{"formula": "lithium scandium tin oxide LiScSn2O6", "sg": "R3, rhombohedral", "case": "uniaxial [0001] strain of +2.4%", "xc": "rigid-ion Morse (force field)", "energy relative to the unstrained cell [meV/atom]": 4.296, "uniaxial stress, positive in tension [GPa]": 5.020}
{"formula": "CuInSiS4", "sg": "I-4, tetragonal", "case": "under biaxial strain of +1% in the (001) plane", "xc": "vdW-DF-cx", "energy relative to the unstrained cell [meV/atom]": 0.511, "mean in-plane stress, positive in tension [GPa]": 0.375}
{"formula": "LaCuAl2Ga intermetallic", "sg": "I4mm, tetragonal", "case": "+3% equibiaxial strain in (001), other strain components zero", "xc": "MACE-MPA-0 (machine-learned potential)", "energy relative to the unstrained cell [meV/atom]": 17.11, "mean in-plane stress, positive in tension [GPa]": 4.349}
{"formula": "Si2Ge3C", "sg": "Imm2, orthorhombic", "case": "under biaxial strain of +1% in the (001) plane", "xc": "MACE-MPA-0 (machine-learned potential)", "energy relative to the unstrained cell [meV/atom]": 0.969, "mean in-plane stress, positive in tension [GPa]": 0.869}
{"formula": "Ga2S2Te", "sg": "Cc, monoclinic", "case": "uniaxial [100] strain of +1.5%", "xc": "PBEsol", "energy relative to the unstrained cell [meV/atom]": 0.875, "uniaxial stress, positive in tension [GPa]": 0.723}
{"formula": "sodium lutetium ruthenium hydride NaLuRuH6", "sg": "F-43m, cubic", "case": "+2.25% [110]/[001] shear strain", "xc": "AM05", "energy relative to the unstrained cell [meV/atom]": 0.736, "shear stress [GPa]": 1.157}
{"formula": "ordered Ga0.75Al0.25P0.25As0.75", "sg": "Pmm2, orthorhombic", "case": "under biaxial strain of +3% in the (001) plane", "xc": "PET-OMAD-S (machine-learned potential)", "energy relative to the unstrained cell [meV/atom]": 11.95, "mean in-plane stress, positive in tension [GPa]": 2.802}
{"formula": "Pb3CdSSe3", "sg": "Imm2, orthorhombic", "case": "under biaxial strain of +0.5% in the (001) plane", "xc": "rVV10", "energy relative to the unstrained cell [meV/atom]": 0.543, "mean in-plane stress, positive in tension [GPa]": 0.614}
{"formula": "CsH2N", "sg": "Cm", "case": "+2% biaxial strain in the (100) plane", "xc": "r2SCAN+D3(BJ)", "energy relative to the unstrained cell [meV/atom]": 1.044, "mean in-plane stress, positive in tension [GPa]": 0.458}
{"formula": "ordered In0.75Ga0.25P0.75Sb0.25", "sg": "R3m, rhombohedral", "case": "uniaxial [1-100] strain of -1.5%", "xc": "r2SCAN+SOC", "energy relative to the unstrained cell [meV/atom]": 1.745, "uniaxial stress, positive in tension [GPa]": -1.398}
{"formula": "Sn7Se5Te2", "sg": "R-3m", "case": "+4.5% shear strain between [11-20] and [0001]", "xc": "r2SCAN", "energy relative to the unstrained cell [meV/atom]": 8.401, "shear stress [GPa]": 2.087}
{"formula": "W5Mo4 intermetallic", "sg": "I4/mmm, tetragonal", "case": "under biaxial strain of -1% in the (100) plane", "xc": "EAM (force field)", "energy relative to the unstrained cell [meV/atom]": 5.362, "mean in-plane stress, positive in tension [GPa]": -5.455}
{"formula": "pyrite-type SnO2", "sg": "Pa-3, cubic", "case": "uniaxial [111] strain of -0.5%", "xc": "PBEsol", "energy relative to the unstrained cell [meV/atom]": 0.246, "uniaxial stress, positive in tension [GPa]": -1.400}
{"formula": "B19 MoRh", "case": "uniaxial [010] strain of +1.2%", "xc": "PET-OMAD-S (machine-learned potential)", "energy relative to the unstrained cell [meV/atom]": 2.186, "uniaxial stress, positive in tension [GPa]": 4.096}
{"formula": "Mg3Cu2In intermetallic", "sg": "P4/mmm, tetragonal", "case": "under biaxial strain of +1.5% in the (001) plane", "xc": "PBEsol", "remark": "doubtful: the k-mesh, or the interpolation on it, may be too coarse", "energy relative to the unstrained cell [meV/atom]": 1.626, "mean in-plane stress, positive in tension [GPa]": -0.018}
{"formula": "sodium copper carbide NaCuC2", "sg": "P4/mmm, tetragonal", "case": "under biaxial strain of -1% in the (110) plane", "xc": "r2SCAN", "energy relative to the unstrained cell [meV/atom]": 2.757, "mean in-plane stress, positive in tension [GPa]": -2.659}
{"formula": "SnSi6C", "sg": "P-42m, tetragonal", "case": "under biaxial strain of -1.2% in the (001) plane", "xc": "BLYP", "energy relative to the unstrained cell [meV/atom]": 2.810, "mean in-plane stress, positive in tension [GPa]": -1.873}
{"formula": "GaAlB3N5", "sg": "R3m, rhombohedral", "case": "under biaxial strain of +0.75% in the (0001) plane", "xc": "r2SCAN", "energy relative to the unstrained cell [meV/atom]": 1.739, "mean in-plane stress, positive in tension [GPa]": 4.661}
{"formula": "orthorhombic CsPbBr3", "case": "uniaxial [100] strain of +2.4%", "xc": "PET-OMAD-S+D3(BJ) (machine-learned potential)", "energy relative to the unstrained cell [meV/atom]": 0.925, "uniaxial stress, positive in tension [GPa]": 0.352}
{"formula": "PbSi4C", "sg": "Imm2", "case": "-3.6% uniaxial strain along [010], other dimensions held", "xc": "r2SCAN", "remark": "doubtful", "energy relative to the unstrained cell [meV/atom]": 14.42}
{"formula": "RbKSb2S4", "sg": "C2", "case": "+1.6% biaxial strain in the (001) plane, other dimensions held", "xc": "PET-OMat-S+D3(BJ) (machine-learned potential)", "energy relative to the unstrained cell [meV/atom]": 1.876, "mean in-plane stress, positive in tension [GPa]": 0.593}
{"formula": "GaPO4", "sg": "I-4, tetragonal", "case": "uniaxial [110] strain of +1%", "xc": "MACE-MPA-0 (machine-learned potential)", "energy relative to the unstrained cell [meV/atom]": 0.178, "uniaxial stress, positive in tension [GPa]": 0.354}
{"formula": "ordered Ge0.25Si0.75", "sg": "P-6m2, hexagonal", "case": "under biaxial strain of -2% in the (0001) plane", "xc": "LDA", "energy relative to the unstrained cell [meV/atom]": 11.75, "mean in-plane stress, positive in tension [GPa]": -4.762}
{"formula": "ordered ZnS0.5Se0.25Te0.25", "sg": "Pm, monoclinic", "case": "uniaxial [100] strain of -1.6%", "xc": "Stillinger-Weber (force field)", "energy relative to the unstrained cell [meV/atom]": 1.927, "uniaxial stress, positive in tension [GPa]": -1.680}